formula; case; functional; summed spin population Σρ(C) [electrons]; summed spin population Σρ(Si) [electrons]; summed spin population Σρ(V) [electrons]
4H-SiC; complex of a Si-on-C antisite and vanadium at the Si position, 4H polytype, +2 charge state, spin-1/2, both on h sites (C and Si), roughly Cs symmetry; PBEsol on HSE06 geometries; 0.15; 0.12; 0.73